Simulation summary

With HSE06, we obtain for the (100) facet of rhodium nickel boride (Rh3NiB2) [C2/m, No. 12] (5.5 Å thin film) (remark: doubtful: it includes the strain energy of another functional's geometry) a specific surface energy of 2.43 J m⁻². With HSE12s, we obtain for the (100) facet of rhodium platinum boride (RhPt2B) [Pmmn, No. 59] (6.9 Å thin film) (remark: doubtful: it includes the strain energy of another functional's geometry) a specific surface energy of 2.15 J m⁻². With optB88-vdW, we obtain for the (11-20) facet of Ir3Co intermetallic [P-6m2, No. 187] (4.0 Å thin film) (remark: doubtful: it includes the strain energy of another functional's geometry) a specific surface energy of 3.40 J m⁻². With r2SCAN, we obtain for the (110) facet of ordered Ga0.5In0.5As [Pmc2_1, No. 26] (3.6 Å thin film) a specific surface energy of 0.45 J m⁻². With r2SCAN, we obtain for the (100) facet of iron nickel arsenide (Fe2NiAs) [I4/mmm, No. 139] (5.2 Å thin film) a specific surface energy of 1.69 J m⁻². With PBEsol, we obtain for the (110) surface of BaSn2O3 [C2/c] (5.0 Å film) a specific surface energy of 0.26 J m⁻². Calculations on the (100) facet of TaPd2Cu intermetallic [I4/mmm, No. 139] (3.8 Å thin film) with r2SCAN+SOC yield a specific surface energy of 2.25 J m⁻². With HSE06, we obtain for the (100) facet of barium rhodium germanide (BaRhGe3) [I4mm, No. 107] (9.0 Å thin film) (remark: doubtful: it includes the strain energy of another functional's geometry) a specific surface energy of 0.86 J m⁻². Calculations on the (100) facet of hafnium molybdenum germanide (HfMoGe) [Pnma, No. 62] (13.9 Å thin film) with rMS-RPBEl (remark: doubtful: it includes the strain energy of another functional's geometry) yield a specific surface energy of 2.76 J m⁻². With MACE-MPA-0 (machine-learned potential), we obtain for the (110) surface of Ba2YOsO6 [Fm-3m] (5.9 Å film) (remark: not the ground state) a specific surface energy of 1.13 J m⁻². Calculations on the (110) facet of W2IrRh intermetallic [P4/mmm, No. 123] (5.8 Å thin film) with r2SCAN yield a specific surface energy of 3.55 J m⁻². With r2SCAN, we obtain for the (100) facet of Ru2CoNiAl4 intermetallic [I4/mmm, No. 139] (8.3 Å thin film) a specific surface energy of 2.27 J m⁻². Calculations on the (100) facet of Cs2RhF4Cl2 [I4/mmm, No. 139] (13.8 Å thin film) with SevenNet-l3i5 (machine-learned potential) yield a specific surface energy of 0.13 J m⁻². Calculations on the (100) surface of Sc2In2GaN5 [C2/m] (4.6 Å film) with PBEsol yield a specific surface energy of 2.46 J m⁻². With r2SCAN, we obtain for the (100) facet of cesium ruthenium oxide (Cs4RuO4) [I4/m, No. 87] (8.5 Å thin film) (remark: not the ground state) a specific surface energy of 0.38 J m⁻². Calculations on the (10-10) facet of Ni2AuCuSn4 intermetallic [P-3m1, No. 164] (7.0 Å thin film) with r2SCAN+rVV10 (remark: doubtful: it includes the strain energy of another functional's geometry) yield a specific surface energy of 1.23 J m⁻². Calculations on the (110) facet of ScAuAg intermetallic [I4mm, No. 107] (5.0 Å thin film) with PBEsol yield a specific surface energy of 1.25 J m⁻². Calculations on the (110) facet of Hf8Sn intermetallic [I4/mmm, No. 139] (13.4 Å thin film) with r2SCAN yield a specific surface energy of 2.10 J m⁻². With MACE-MPA-0 (machine-learned potential), we obtain for the (110) facet of Y3ScIn4 intermetallic [P4/mmm, No. 123] (7.7 Å thin film) a specific surface energy of 0.88 J m⁻². With HSE06, we obtain for the (100) facet of CaLa2Pd intermetallic [Pnma, No. 62] (11.1 Å thin film) (remark: doubtful: it includes the strain energy of another functional's geometry) a specific surface energy of 0.84 J m⁻². With PET-OMAD-S (machine-learned potential), we obtain for the (111) surface of MgGa3 [Pm-3m] (11.9 Å film) a specific surface energy of 0.54 J m⁻². Calculations on the (100) facet of silver telluride (Ag3Te) [I4/mmm, No. 139] (8.5 Å thin film) with HSE06 (remark: doubtful: it includes the strain energy of another functional's geometry) yield a specific surface energy of 0.46 J m⁻². Calculations on the (001) facet of zirconium molybdenum silicide (Zr2MoSi6) [C222, No. 21] (6.7 Å thin film) with r2SCAN yield a specific surface energy of 1.72 J m⁻². Calculations on the (100) facet of CrRu3 intermetallic [Imm2, No. 44] (8.0 Å thin film) with HSE06 (remark: doubtful: it includes the strain energy of another functional's geometry) yield a specific surface energy of 3.14 J m⁻².